* BaLaRh2Si2 in #99: r2SCAN+rVV10 ρ 5.93 g cm⁻³, energy relative to the most stable decomposition products 70 meV atom⁻¹, crystal binding energy relative to isolated atoms 5.50 eV per atom, DOS at E_F 0.52 per eV per atom